Calculated properties

Co₈W₃Ti (#115) / PBEsol / volume 11.6 Å³/atom